## CuAlTe2 (R-3m)
DFT-PBEsol results
density of electronic states g(E) within roughly 0.2 eV on either side of the Fermi level: 0.479 states/eV per atom
mean Fermi velocity ⟨vF⟩: 5.922 10⁵ m/s

## Ni2GeSi (P21/m), (010) face, 5.1-Å-thick slab
DFT-PBEsol results
density of electronic states g(E) within roughly 0.2 eV on either side of the Fermi level: 0.498 states/eV per atom

## Hf3Zr2C5 (Immm), (010) face, 9.3-Å-thick slab
DFT-PBEsol results
density of electronic states g(E) within roughly 0.2 eV on either side of the Fermi level: 0.160 states/eV per atom

## Pt4GeSi (C2/m)
r2SCAN+SOC results
density of electronic states g(E) within roughly 0.2 eV on either side of the Fermi level: 0.251 states/eV per atom

## HfPtGe2 (Pmn21), (100) surface, 7.7 Å film
DFT (LDA) results
density of electronic states g(E) within roughly 0.2 eV on either side of the Fermi level: 0.679 states/eV per atom

## ThNi2P2 (P4/nmm), (100) surface, 4.1 Å film
DFT-r2SCAN results
density of electronic states g(E) within roughly 0.2 eV on either side of the Fermi level: 0.449 states/eV per atom

## CuIn4 (Ccce), (110) face, 5.4-Å-thick slab
DFT-r2SCAN results
density of electronic states g(E) within roughly 0.2 eV on either side of the Fermi level: 0.488 states/eV per atom

## CoPt2Cu (Pmmm)
revPBE results
density of electronic states g(E) within roughly 0.2 eV on either side of the Fermi level: 0.869 states/eV per atom
mean Fermi velocity ⟨vF⟩: 3.522 10⁵ m/s
spin polarization near EF: -56.34 %
largest on-site spin moment: 1.965 μ_B

## HfSeTe (P-3m1), two-dimensional structure, N = 2 layers
DFT-r2SCAN results
density of electronic states g(E) within roughly 0.2 eV on either side of the Fermi level: 0.147 states/eV per atom

## NbAlN2 (P-3m1)
DFT-r2SCAN results
density of electronic states g(E) within roughly 0.2 eV on either side of the Fermi level: 0.265 states/eV per atom

## Ta2NbGe6 (C222), (001) surface, 13.6 Å film
DFT-r2SCAN results
density of electronic states g(E) within roughly 0.2 eV on either side of the Fermi level: 0.610 states/eV per atom

## NbIrSi (Pnma), (001) surface, 14.5 Å film
DFT-r2SCAN results
density of electronic states g(E) within roughly 0.2 eV on either side of the Fermi level: 0.572 states/eV per atom

## AlB2-type HfB2, (11-20) face, 4.7-Å-thick slab
DFT-PBEsol results
density of electronic states g(E) within roughly 0.2 eV on either side of the Fermi level: 0.378 states/eV per atom

## CoFe, thin (001)-oriented layer, approximately 8 Å thick, {110} in cubic notation
revPBE results
density of electronic states g(E) within roughly 0.2 eV on either side of the Fermi level: 1.250 states/eV per atom
spin polarization near EF: -70.45 %
largest on-site spin moment: 2.632 μ_B

## Nb
optB88-vdW results
density of electronic states g(E) within roughly 0.2 eV on either side of the Fermi level: 1.474 states/eV per atom
mean Fermi velocity ⟨vF⟩: 5.761 10⁵ m/s

## NiCuAl2 (Imm2), (100) face, 6.9-Å-thick slab
DFT-PBE results
remark: doubtful
density of electronic states g(E) within roughly 0.2 eV on either side of the Fermi level: 0.387 states/eV per atom

## Sc3Al (Pm-3m), (111) surface, 12.6 Å film
DFT-PBEsol results
density of electronic states g(E) within roughly 0.2 eV on either side of the Fermi level: 1.527 states/eV per atom

## LaPd2Sb2 (P4/nmm), (100) face, 9.2-Å-thick slab
DFT-r2SCAN results
density of electronic states g(E) within roughly 0.2 eV on either side of the Fermi level: 0.466 states/eV per atom

## NiGe, thin (001)-oriented layer, with a thickness of about 9 Å
DFT-PBEsol results
remark: doubtful
density of electronic states g(E) within roughly 0.2 eV on either side of the Fermi level: 0.488 states/eV per atom

## Ag, (111) film, about 9 Å thick
DFT (LDA) results
density of electronic states g(E) within roughly 0.2 eV on either side of the Fermi level: 0.306 states/eV per atom

## RhCo (C2/m)
DFT-PBEsol results
density of electronic states g(E) within roughly 0.2 eV on either side of the Fermi level: 1.327 states/eV per atom
mean Fermi velocity ⟨vF⟩: 2.741 10⁵ m/s
spin polarization near EF: 2.42 %
largest on-site spin moment: 1.763 μ_B

## Ca2N (R-3m)
DFT-r2SCAN results
density of electronic states g(E) within roughly 0.2 eV on either side of the Fermi level: 0.266 states/eV per atom
mean Fermi velocity ⟨vF⟩: 5.208 10⁵ m/s

## lautite (CuAsS) (Pnma), (001) surface, 8.1 Å film
DFT (LDA) results
density of electronic states g(E) within roughly 0.2 eV on either side of the Fermi level: 0.526 states/eV per atom

## Ni2In3, thin (0001)-oriented layer, with a thickness of about 11 Å
rVV10 results
density of electronic states g(E) within roughly 0.2 eV on either side of the Fermi level: 0.494 states/eV per atom

## RhO2 (P42/mnm), (001) surface, 7.7 Å film
DFT-PBE results
density of electronic states g(E) within roughly 0.2 eV on either side of the Fermi level: 0.895 states/eV per atom

## CoAl5, thin (001)-oriented layer, approximately 13 Å thick, {111} in cubic notation
PW91 results
density of electronic states g(E) within roughly 0.2 eV on either side of the Fermi level: 0.533 states/eV per atom

## Hf2S2SeTe (Pm), two-dimensional structure, N = 2 layers
DFT (LDA) results
density of electronic states g(E) within roughly 0.2 eV on either side of the Fermi level: 0.116 states/eV per atom

## VMoN2 (P-3m1)
DFT-PBEsol results
density of electronic states g(E) within roughly 0.2 eV on either side of the Fermi level: 0.465 states/eV per atom
mean Fermi velocity ⟨vF⟩: 5.025 10⁵ m/s

## Hf2Au, (110) film, about 9 Å thick
DFT-PBE results
density of electronic states g(E) within roughly 0.2 eV on either side of the Fermi level: 1.329 states/eV per atom

## B31 NiSi, (100) face, 10.3-Å-thick slab
WC results
density of electronic states g(E) within roughly 0.2 eV on either side of the Fermi level: 0.385 states/eV per atom

## CoWP (Pnma), (001) surface, 13.5 Å film
DFT-PBE results
density of electronic states g(E) within roughly 0.2 eV on either side of the Fermi level: 0.683 states/eV per atom

## Ni3CuSn2 (P-6m2), (11-20) surface, 8.6 Å film
DFT-PBE results
density of electronic states g(E) within roughly 0.2 eV on either side of the Fermi level: 0.610 states/eV per atom